First-principles data

## gamma-Zn3(PO4)2 (P21/c), electrons
r2SCAN + spin-orbit coupling results
Seebeck coefficient (1e+18 cm⁻³ doping, 300 K): -389 μV K⁻¹
Seebeck coefficient (1e+19 cm⁻³ doping, 300 K): -200 μV K⁻¹
Seebeck coefficient (1e+20 cm⁻³ doping, 300 K): -61 μV K⁻¹

## K$_3$Ta$_3$O$_{12}$B$_2$ (No. 189)
r2SCAN results
remark: signs depend on the cell's orientation
piezoelectric stress coefficient e$_{11}$: -0.36 C/m2

## Al₂BiP (I4̄2d), at 300 K
r2SCAN+rVV10 results
a-axis lattice thermal conductivity of a single 100 nm grain: 5.5 W/(m K)
intragrain lattice thermal conductivity along b for a grain size of 100 nm: 5.5 W/(m K)
κ$_L$ ∥ c (within one 100 nm grain): 4.8 W/(m K)

## BaGeB2S6 (P1)
r2SCAN results
clamped-ion dielectric permittivity ε(∞): 5.73
ionic dielectric constant ε$_{ion}$: 4.70
optical index n: 2.39
birefringence magnitude: 0.121
reflectivity below the band gap: 0.169
electronic contribution to the polarizability: 29.0 Å³ per formula unit

## RhFeMgO$_4$ (No. 91), at a temperature of 600 K
r2SCAN+U results
a-axis lattice thermal conductivity of a single 100 nm grain: 7.3 W/(m K)
intragrain lattice thermal conductivity along b for a grain size of 100 nm: 7.3 W/(m K)
κ$_L$ ∥ c (within one 100 nm grain): 8.2 W/(m K)

## half-Heusler MgCuBi (F-43m), holes
r2SCAN + spin-orbit coupling results
remark: The undoped crystal's own electrons and holes change the coefficient by 10 μV/K or more up to 10²¹ per cm³ at 300 K, up to 10²¹ at 600 K and up to 10²¹ at 900 K, and the second set's often at heavier doping and lower temperature too. Those values, of which some even have their sign reversed, hang on the overlap, and on giving electrons and holes the same relaxation time. r2SCAN can close a real gap. HSE06 gives these bands no gap
Seebeck coefficient (1e+18 cm⁻³ doping, 600 K): -7 μV K⁻¹
Seebeck coefficient (1e+19 cm⁻³ doping, 600 K): -7 μV K⁻¹
Seebeck coefficient (1e+20 cm⁻³ doping, 600 K): -6 μV K⁻¹
Seebeck coefficient (1e+21 cm⁻³ doping, 600 K): -1 μV K⁻¹

## VCr$_2$Se$_4$ (No. 12)
r2SCAN results
root-mean-square displacement of selenium atoms along a at 298 K: 0.082 Å
rms displacement u$_{rms}$ of Se along [010] at T = 298 K: 0.078 Å
root-mean-square displacement of selenium along the c axis at 298 K: 0.079 Å

## YSbF8 (P21/m), holes
HSE06 + spin-orbit coupling results
remark: The holes are so heavy that they may hop rather than move in bands, which the calculation assumes
Seebeck coefficient (1e+18 cm⁻³ doping, 300 K): 792 μV K⁻¹
Seebeck coefficient (1e+19 cm⁻³ doping, 300 K): 593 μV K⁻¹
Seebeck coefficient (1e+20 cm⁻³ doping, 300 K): 395 μV K⁻¹
Seebeck coefficient (1e+21 cm⁻³ doping, 300 K): 198 μV K⁻¹

## La$_2$CaSe$_4$ (No. 122)
r2SCAN+rVV10 results
phonon free energy F$_{ph}$(50 K): 23 meV atom⁻¹
phonon free energy F$_{ph}$(100 K): 18 meV atom⁻¹
phonon free energy F$_{ph}$(200 K): -6 meV atom⁻¹
phonon free energy F$_{ph}$(298 K): -41 meV atom⁻¹
phonon free energy F$_{ph}$(600 K): -193 meV atom⁻¹
phonon free energy F$_{ph}$(1000 K): -455 meV atom⁻¹

## Ti$_4$BN$_2$ (No. 63)
r2SCAN results
Drude plasma frequency: 2.9 eV
root-mean-square Fermi velocity: 0.32 ×10⁶ m/s
ω$_{log}$: 35 meV
Allen–Dynes root-mean-square phonon frequency ω$_2$: 44 meV
product λ⟨ω²⟩ of electron-phonon coupling strength and mean-square phonon energy: 610 meV²
phonon energy at 50% of the integrated e-ph coupling strength λ: 35 meV

## GaCdAsS (No. 160)
r2SCAN + spin-orbit coupling results
remark: The undoped crystal's own electrons and holes change the coefficient by 10 μV/K or more up to 10¹⁸ per cm³ at 900 K, and the second set's often at heavier doping and lower temperature too. Those values hang on the gap, and on giving electrons and holes the same relaxation time. r2SCAN usually makes a gap too narrow. HSE06 gives these bands a gap of 1.30 eV
intrinsic carrier density at 600 K: 1e+15 cm^-3
intrinsic carrier density at 900 K: 4.4e+16 cm^-3

## Li$_2$BaMgP$_2$O$_8$ (No. 147), at a temperature of 300 K
r2SCAN results
lattice thermal conductivity along the a axis: 3.5 W/(m K)
lattice thermal conductivity along the b axis: 3.5 W/(m K)
lattice thermal conductivity along the c axis: 2.3 W/(m K)

## LiAs (No. 14), conduction-band electrons
HSE06 + spin-orbit coupling results
peak relaxation-time-normalized power factor at room temperature with S at least 100 μV K⁻¹ in absolute value: 6.5 ×10¹⁰ W/(m K² s)
peak relaxation-time-normalized power factor at 600 K with S at least 100 μV K⁻¹ in absolute value: 22 ×10¹⁰ W/(m K² s)

## CdSnSbP (Cc), electrons
HSE06 + spin-orbit coupling results
peak relaxation-time-normalized power factor at 600 K with S at least 100 μV K⁻¹ in absolute value: 2.4 ×10¹⁰ W/(m K² s)

## MgMnO$_5$P (No. 9), at a temperature of 300 K
r2SCAN+U results
lattice thermal conductivity along the a axis: 3.9 W/(m K)
lattice thermal conductivity along the b axis: 4.1 W/(m K)
lattice thermal conductivity along the c axis: 4.3 W/(m K)

## SrGe$_4$O$_9$ (No. 150), Ge 3d core level, reference: germanium, in space group 227
r2SCAN results
E$_B$ referred to the valence-band maximum (VBM): 28.53 eV
core-level shift (CLS): -0.83 eV
initial-state contribution to the binding energy shift: -2.06 eV
final-state relaxation component of ΔBE: 1.23 eV

## BiZnO3 (R3), holes
HSE06 + spin-orbit coupling results
Seebeck coefficient (1e+18 cm⁻³ doping, 900 K): 786 μV K⁻¹
Seebeck coefficient (1e+19 cm⁻³ doping, 900 K): 597 μV K⁻¹
Seebeck coefficient (1e+20 cm⁻³ doping, 900 K): 398 μV K⁻¹
Seebeck coefficient (1e+21 cm⁻³ doping, 900 K): 200 μV K⁻¹

## pyrite-type CdO$_2$, at a temperature of 300 K
r2SCAN results
κ$_{ph}$: 9.8 W/(m K)
isotopically pure lattice thermal conductivity: 10 W/(m K)
κ$_{ph}$ with boundary scattering for 100 nm grains: 5.9 W/(m K)
thermal diffusivity of the lattice: 3.6 mm²/s
isochoric heat capacity Cv: 2.69 MJ/(m³ K)
specific-heat-weighted anharmonic phonon linewidth in percent of frequency: 1.9

## LiNd2OsO6 (P21/c)
r2SCAN results
mean phonon frequency ⟨ω⟩ for Li atoms: 335 cm-1
mean phonon frequency ⟨ω⟩ for Nd atoms: 134 cm-1
mean phonon frequency ⟨ω⟩ for Os atoms: 193 cm-1
mean phonon frequency ⟨ω⟩ for O atoms: 422 cm-1

## FeNb2O6 (Pbcn)
HSE06 results
clamped-ion dielectric permittivity ε(∞): 5.65
optical index n: 2.38
birefringence magnitude: 0.466
reflectivity below the band gap: 0.166
electronic contribution to the polarizability: 15.1 Å³ per formula unit

## LaI$_3$ (No. 63), p-type carriers
HSE06 + spin-orbit coupling results
Seebeck coefficient (1e+18 cm⁻³ doping, 600 K): 547 μV K⁻¹
Seebeck coefficient (1e+19 cm⁻³ doping, 600 K): 350 μV K⁻¹
Seebeck coefficient (1e+20 cm⁻³ doping, 600 K): 169 μV K⁻¹
Seebeck coefficient (1e+21 cm⁻³ doping, 600 K): 59 μV K⁻¹

## GaCuTeS (No. 24), at a temperature of 600 K
r2SCAN results
100 × F$_{cubic}$/F$_{harmonic}$ at classical thermal displacements: 30
percent of heat-carrying phonon scattering due to four-phonon processes: 23
percentage contribution of tunneling to thermal conductivity: 7

## Cr$_2$GaScO$_6$ (No. 146), at a temperature of 300 K
r2SCAN+U results
median free path ℓ of the phonons that carry heat: 84 nm
median heat-carrier speed: 4.3 km/s
median relaxation time of heat-carrying phonons: 15 ps

## Ba2Y2O5 (C2/m), at 300 K
r2SCAN results
a-axis lattice thermal conductivity of a single 100 nm grain: 3.1 W/(m K)
intragrain lattice thermal conductivity along b for a grain size of 100 nm: 3.3 W/(m K)
κ$_L$ ∥ c (within one 100 nm grain): 2.4 W/(m K)